Sn on C's site next to a vacancy of C in C (Fd-3m) (charge +1, spin 1/2, about C2h symmetry, nucleus: C with 4 C at 1.51 to 1.55 Å, 1.51 Å from the atom with the most spin, mean of 2 alike) was studied in HSE06, where its smallest-magnitude principal component of the carbon-13 HFC tensor equals -7.42 MHz, its principal ¹³C hyperfine coupling constant of intermediate magnitude equals -9.28 MHz, its largest-magnitude principal value of the ¹³C hyperfine tensor equals -10.1 MHz and its core contribution to A_iso(¹³C) equals 0.56 MHz.

Within HSE06, the Ti_Si–S_C complex in 4H-SiC (4H polytype, charge +1, spin 1/2, on the quasi-cubic site of C and the quasi-cubic site of Si, about Cs symmetry, nucleus: C with 3 Si at 1.83 to 1.87 Å and 1 Ti at 1.97 Å, 1.97 Å from the atom with the most spin) (remark: not fully relaxed) is found to have a smallest-magnitude principal component of the carbon-13 HFC tensor of -7.51 MHz, a principal ¹³C hyperfine coupling constant of intermediate magnitude of -9.22 MHz, a largest-magnitude principal value of the ¹³C hyperfine tensor of -10.4 MHz and a core contribution to A_iso(¹³C) of 2.86 MHz.